Q: What does RPBE//rev-vdW-DF2 give for I* on Ni-terminated delta-Ni2Si(100), axes b < a < c, pre-covered by 15.3 Si*/nm² (supercell area of 1.05 nm²) (remark: the same calculation in rev-vdW-DF2 missed its lab check on clean surfaces)?
A: The adsorption energy (negative values indicate binding) is -1.99 eV and the change in E_ads with respect to the pristine surface (positive = less strongly bound) is 0.55 eV.

Q: What does RPBE//r2SCAN+rVV10 give for the reaction Al(THF)* + THF(g) → Al(THF)2* at the added Al atom (originally bonded to 5 F) on AlF3/α-AlF3(01-12) with one AlF3 unit added (1.92 nm² supercell) (remark: not checked against measurements; a state may be metastable)?
A: The reaction energy of the ligand uptake step is -0.82 eV.

Task: estimate the binary-encounter-Bethe (BEB) theory on Hartree-Fock orbitals with an ωB97M-V threshold result for gaseous GeHEt2 (name: diethylhydridogermanium) (remark: this method missed its lab check).
Answer: maximum total electron-impact ionization cross section 15.2 Å²

Q: What does r2SCAN+rVV10 give for polar orthorhombic (Pca21) HfO2 with In on 6.25% of the cation sites and compensating vacancies on 1.56% of the O sites (clamped to the polar phase's (111) plane at +2% biaxial strain, in its own lowest orientation, one quasi-random Hf30In2O63 cell)?
A: The cell volume per cation is 34.05 Å3 and the mean biaxial stress (tension positive) is 6.7 GPa.

Q: What does rev-vdW-DF2 give for breakdown of IrCl(CO)3* into IrCl(CO)2* and CO* on an Ir(111) surface carrying a preadsorbed Al layer of 11.6 atoms per nm² (supercell area of 1.03 nm²) (remark: this method missed its lab check on clean surfaces' barriers; the surface itself rearranges; an adsorbed state may be short-lived; it may split as it lands; the search may have missed a lower arrangement of the layer; the path may rise further; only an estimate, as no saddle converged; further bonds break past the saddle)?
A: The intrinsic activation energy of the surface step, from the adsorbed reactant is 2.06 eV.

Q: What does r2SCAN meta-GGA give for interstitial iodine diffusion in aluminum [Fm-3m] (I substituting for Al and displacing it when at rest, top saddle along the 3D diffusion path, I bonded to 6 Al, host Al shifted off ideal lattice positions)?
A: The shortest iodine-aluminum distance is 2.45 Å and the I offset from the closest perfect-lattice Al position (a vacancy) is 1.41 Å.

Task: estimate the DD-r2SCAN result for a hydrogen–tungsten defect pair (H_i–W_Hf) in ordered Hf0.5Zr0.5O2 [Pc] (total magnetic moment 2 μB for q = -1 and 1 μB for q = -2, metastable configuration at q = -1) (remark: the host also self-traps holes; such values missed their lab check).
Answer: emission linewidth at 0 K for hole capture by the -2 charge state 0.48 eV

Q: What does LC-ωPBE-D3(BJ)/SMD//B3LYP-D4 give for the aqueous cleavage of the Ge-Ge bond of Ge(OH)-Ge at a corner of a ten-atom cage cut from germanium and capped with H, as on a (111) face (a cluster model of germanium) by water (associative mechanism, in pure water, 3 extra water molecules treated explicitly) (remark: this method missed its lab check)?
A: The Gibbs free energy of the reactant complex relative to the separated reactants at 25 °C is 8.6 kJ mol⁻¹, the free energy of intermediate 1 (adduct) at 25 °C with respect to the separated reactants is 143.1 kJ mol⁻¹, the G(INT2) − G(separated reactants) at 25 °C (bond broken, new group on the center) is 158.7 kJ mol⁻¹, the free energy of the third intermediate, with the bond cleaved and a new group attached to the centre, with respect to the isolated reactants at 25 °C is 155.6 kJ mol⁻¹ and the Gibbs free energy of the product complex relative to the separated reactants at 25 °C is 23.7 kJ mol⁻¹.

Task: estimate the r2SCAN ΔSCF on r2SCAN+rVV10 geometries result for an F atom (in F5W; bonded to W; accepting an H bond from N) of reacted WF6 (split into F5H2NW (with NH2 from the slab, on N) and F (on Al)) on (10-10) surface of AlN with one NH2 group bound to each outermost aluminum atom and one hydrogen atom to each outermost nitrogen atom (at a coverage of 1.08/nm²) (remark: its lab check passed, but had no case like this; other products may be lower).
Answer: F 1s binding energy (referenced to the vacuum level of the adsorbate-free surface, calibrated to one measured line) 689.73 eV

Task: estimate the GGA-PBEsol result for Hf_Pt at the 1/2⟨110⟩ edge dislocation in platinum [Fm-3m] (Burgers vector b = 1/2⟨110⟩, ξ = ⟨112⟩, glide on (111), linear defect density of 1 per 9.6 Å).
Answer: shortest bond length of Hf at the dislocation core 2.75 Å, Löwdin Q(Hf), core site 0.12 e, core-centre distance of the minimum-energy site 3.3 Å and excess Voronoi volume of its most stable site in the clean dislocation core 4.5 %

Q: What does DD-PBE0 on HSE06 geometries give for Li on Al's site in α-Al2O3 [R-3c] (charge -1, spin 1/2, about C1 symmetry, nucleus: Al with 6 O at 1.86 to 1.95 Å, 1.92 Å from the atom with the most spin) (remark: the isotropic part lacks core polarization)?
A: The ²⁷Al isotropic hyperfine coupling constant is -17.5 MHz and the ²⁷Al dipolar hyperfine coupling b (A_∥ = a_iso + 2b) is 1.09 MHz.

Task: estimate the GGA-PBEsol result for indium atoms randomly occupying tungsten lattice sites in tungsten [Im-3m] (12.0 defects per 100 lattice sites).
Answer: atomic RMSD from ideal lattice sites 0.08 Å and maximum principal strain across cells, referenced to the volume-matched perfect crystal, with an uncertainty of up to 2 percentage points 0.1 %

Q: What does HSE06 on r2SCAN geometries give for an In atom (neighbours O at 2.10, 2.14 and 2.17 Å; nearest metal Ga at 2.96 Å; 1.73 Å from the defect) with the most spin in its sphere at an O vacancy holding one H (charge 0; as H on metal; the missing O was bonded to 2 In and 1 Ga; nearest metals Ga at 1.6 Å, In at 1.7 Å, Ga at 3.3 Å, In at 3.4 Å and Zn at 3.5 Å) in amorphous In-Ga-Zn oxide (In:Ga:Zn = 2:1:2) (remark: a learned potential made the glass; it may ionize in a larger cell; this form is never the stable one in HSE06)?
A: The integrated s spin density within the atom's PAW sphere is 0.224 electrons, the p-electron spin moment of the atom within its PAW sphere is 0.088 electrons and the l = 2 spin population in the atom's PAW augmentation sphere is 0.001 electrons.

Q: What does r2SCAN+rVV10 on rescaled r2SCAN geometries give for F migration by the interstitial mechanism in WSi2 [I4/mmm] (remark: not checked against measurements)?
A: The energy barrier to diffusion parallel to the (001) plane uncorrected for zero-point vibrations is 0.40 eV and the energy barrier to diffusion parallel to the (001) plane with zero-point vibrational energy from r2SCAN is 0.38 eV.

Task: estimate the HSE06 hybrid DFT result for Hg on Zr's site in monoclinic ZrO2 [P21/c] (charge -1, spin 1/2, about C1 symmetry, nucleus: O with 3 Zr at 2.15 to 2.25 Å and 1 Hg at 2.22 Å, 4.37 Å from the atom with the most spin) (remark: this charge is never the stable one).
Answer: isotropic ¹⁷O HFCC -26.8 MHz, uniaxial hyperfine constant b of the oxygen-17 nucleus (A∥ = a + 2b) -14.6 MHz, oxygen-17 quadrupole coupling constant (QCC) -3.22 MHz, asymmetry parameter η 0.11, atomic spin population (Voronoi partitioning) 0.086 electrons and PAW-sphere s spin population of the atom 0.004 electrons

Q: What does r2SCAN meta-GGA give for a Zn atom (bonded to 4 O; 3.29 Å from the defect) at interstitial H (charge -1; as a hydroxyl; nearest metals Zn at 2.5 Å, Zn at 2.5 Å, Zn at 2.5 Å, Zn at 2.8 Å and Ga at 3.2 Å) in amorphous oxide with a metal composition of In:Ga:Zn = 1:1:4 (remark: not checked against measurements; a learned potential made the glass; it may ionize in a larger cell; metals trap two of the electrons, and in HSE06 such forms are almost never as stable as charge +1; without the cell's charged background, about 0.2 eV higher per unit of positive charge; with the core hole its sign may differ)?
A: The initial-state zinc 1s core-electron binding energy minus its mean value in the film without defects is -0.06 eV and the ΔE_B(Zn 1s, initial state) with respect to the same site in the defect-free cell is 0.13 eV.

Task: estimate the LC-ωPBE-D3(BJ)/SMD//B3LYP-D4 result for WO2(OH)–OWO2OH + H2O (aqueous W–O cleavage, WO3 cluster model) (pure-water hydrolysis, 2 explicit water molecules added) (remark: this method missed its lab check; in ωB97M-V/SMD it lies below a neighboring minimum, so is no barrier from that side; includes the metal's uptake of water; the metal may hold too few waters; forms with a further bridge, which can be much lower, were left out).
Answer: free energy barrier to W–O bond breaking measured from the isolated reactants at 25 °C -5.3 kJ mol⁻¹

Task: estimate the r2SCAN meta-GGA result for Se on O's site in HfO2 [P42/nmc] (remark: this charge state isn't settled).
Answer: r_min(Se–O), charge state q = +6 1.73 Å, displacement of Se from the lattice site in charge state +6 1.59 Å, r_min(Se–O), charge state q = +2 1.87 Å, displacement of Se from the lattice site in charge state +2 0.45 Å, r_min(Se–Hf), charge state q = 0 2.47 Å and displacement of Se from the lattice site in charge state 0 0.38 Å

Q: What does GGA-PBEsol give for silver atoms randomly occupying copper lattice sites in copper [Fm-3m] (5.8 defects per 100 lattice sites)?
A: The atomic RMSD from ideal lattice sites is 0.06 Å and the maximum principal strain across cells, referenced to the volume-matched perfect crystal, with an uncertainty of up to 2 percentage points is 1.9 %.

Q: What does HSE06 hybrid DFT give for zinc replacing tin (ZnSn) in tetragonal rutile tin dioxide (overall spin moment 2 μB when the defect charge is 0, 1 μB when it is -1) (remark: the same atoms are lower as another defect; the carrier changes its orbital on the way; from an extrapolated curve; such barriers missed their lab check, and real ones can be far lower)?
A: The classical barrier to electron trapping by the defect in charge state 0, from configuration-coordinate curves is 0.06 eV and the classical hole capture barrier at charge -1 from the configuration coordinate diagram is 0.00 eV.

Q: What does LAK on r2SCAN geometries give for an O atom (bonded to 3 In; 3.93 Å from the defect) at interstitial H (charge -1; as a hydroxyl; nearest metals In at 2.5 Å, In at 2.5 Å, In at 2.8 Å, In at 3.0 Å and In at 3.3 Å) in amorphous In-Ga oxide (In:Ga = 3:1) (remark: such values missed their lab check; a learned potential made the glass; it may ionize in a larger cell; metals trap two of the electrons, and in HSE06 such forms are almost never as stable as charge +1; includes a lasting rearrangement of the glass)?
A: The ¹⁷O quadrupolar coupling constant C_Q is 3.64 MHz.

Q: What does LAK ΔSCF on r2SCAN geometries give for an O atom (neighbours Ga at 1.82 Å (which has 4 O), Ga at 1.98 Å (5 O), In at 2.22 Å (5 O)) in amorphous oxide with a metal composition of In:Ga:Zn = 1:4:1 (quenched structure 7, no defects) (remark: not checked against measurements; a learned potential made the glass)?
A: The O 1s core-level binding energy shift relative to the O average in the defect-free film is -0.26 eV.

Task: estimate the rev-vdW-DF2//r2SCAN+rVV10 result for the reaction Si-H* + AlH3(NMe3) → Si-AlH2(NMe3)* + H2 (ligand exchange on a hydrogen-ended surface) on Si(100)-(2×1):H (one H per dimer atom) (cell area 1.18 nm²) (remark: not checked against measurements).
Answer: binding energy of the reactant to the surface (negative if bound) -0.45 eV, E(separated products) − E(separated reactants) -0.65 eV and reaction energy ΔE_r before product desorption, referenced to the separated reactants -0.55 eV

Task: estimate the harmonic transition-state theory on rev-vdW-DF2 result for the reaction MoI4* → MoI3* + I* on Si-terminated Mo5Si3(110) (remark: this method missed its lab check on barriers; it probably has a faster way to split; only an estimate, as no saddle converged).
Answer: log10 of the forward rate constant in s⁻¹ at 200 °C 8.6, log10 of the forward rate constant in s⁻¹ at 300 °C 9.3, log10 of the forward rate constant in s⁻¹ at 400 °C 9.7, log10 of the site-normalized backward rate constant in s⁻¹ at unit coverages, 300 °C -11.0 and log10 of the probability of reaction per surface impingement from the gas at 300 °C 0.0

Task: estimate the ωB97X-D3(BJ) result for the complex of VH(O)Cl2 with Al(CH3)2Cl formed when VOCl3 and AlH(CH3)2 exchange ligands in the gas phase (calculated as a singlet).
Answer: entropy minus the summed entropies of the isolated reactants, all at 1 bar and 298 K -171.3 J/(mol K), length of the extra oxygen-aluminum bond connecting the two reaction partners 1.90 Å, MBO(O–Al) for the additional bond between reactants 1 and 2 0.57 and Hirshfeld partial charge summed over the first reactant's atoms -0.14 e

Task: estimate the r2SCAN+rVV10//rev-vdW-DF2 result for the reaction CH3CH(CH3)NC(CH3)NC(CH3)CH3* → CH3CH(CH3)NC(CH3)N* + CH3CCH3* on Al/Cu-terminated θ-CuAl2(101) (remark: the same calculation in rev-vdW-DF2 missed its lab check).
Answer: intrinsic activation energy of the surface step, from the adsorbed reactant 0.88 eV and E_TS relative to the gas-phase reactant -1.69 eV

Task: estimate the harmonic transition-state theory on optB88-vdW//rev-vdW-DF2 result for the reaction Si2H6* → 2 SiH3* on Rh(111) precovered with 2.5 Me-amd per nm² (1.57 nm² cell, Me-amd: N,N'-dimethylacetamidinate) (remark: the same calculation in rev-vdW-DF2 missed its lab check on clean surfaces' barriers; the path may rise further; only an estimate, as no saddle converged; further bonds break past the saddle).
Answer: log10 of the reactive sticking coefficient at 300 °C, neglecting site blocking by the layer -0.7

Q: What does optB88-vdW on rev-vdW-DF2 geometries give for an ordered monolayer of the alcohol C10H5F17O (R-OH → RO* + ½ H2, R = 1H,1H,2H,2H-perfluorodecyl) on clean TiN(100) surface (remark: not checked against measurements; a small difference, which magnifies errors)?
A: The energy change per molecule added on taking the packing density from 2.80 to 3.20 per nm² (negative if energy is released) is -3.1 eV and the energy change per molecule added on taking the packing density from 3.20 to 3.74 per nm² (negative if energy is released) is -2.7 eV.

Task: estimate the r2SCAN+rVV10 result for the •Ga≡N3 defect near the HfO2/GaN(0001) interface (0.7 Å into the GaN from interface 1, the Ga face, (0001), of GaN against HfO2, total charge 0, reaction: Ga-H + HF → Ga-F + H2) (remark: one path at one site in one model; not checked against measurements).
Answer: forward barrier height 0.67 eV, activation energy of the reverse reaction 1.15 eV and E_FS − E_IS -0.47 eV

Q: What does r2SCAN on rescaled PBEsol geometries give for a free-standing (0001) slab, 1.19 nm thick, of cobalt [P63/mmc] (thickness: 6 atomic layers, top-side adsorbate: ordered F at 9.6 atoms/nm², temperature: 300 K, transport direction: [1-100]) (remark: not checked against measurements)?
A: The ballistic conductance per unit width G/W is 13.7 G₀/nm, the Sharvin conductance per unit area is 0.882 ×10¹⁵ S/m², the ratio of ballistic conductance per cross-sectional area to that of the bulk is 0.857, the CRTA conductivity divided by the bulk value at identical τ is 0.917 and the G↑/(G↑ + G↓) in the ballistic limit (↑ = majority spin) is 55 %.

Q: What does r2SCAN meta-GGA give for Zn2SnO4 (P4122) with Sb/(Sb+Sn) = 6.25% (7.7×10²⁰ cm⁻³) (periodically doped with neutral impurities, r2SCAN cell parameters from before doping, excluding SOC) (remark: not checked against measurements)?
A: The VBM shift upon doping, with host-core alignment is -0.030 eV, the spectral weight P_Km(k) of the valence band edge state is 99 %, the VBM weight on Sb is 0.0 %, the change in CBM energy due to doping, with the host atom cores as reference is -0.089 eV, the CBM spectral weight is 99 % and the Sb contribution to the conduction band minimum is 3.3 %.

Q: What does PBE0-D3(BJ)/SMD//B3LYP-D4 give for the aqueous cleavage of the Si-Si bond of SiH2(NH2)-SiH3 (a cluster model of silicon-rich nitride) by HF (3 further explicit waters, etchant at 1 mol/L, an alternative to the lowest path found, associative path) (remark: this method missed its lab check; rough, as a constrained structure stands in for a saddle)?
A: The activation free energy at 25 °C (largest rise from the reactants or any earlier minimum) is 104.2 kJ mol⁻¹.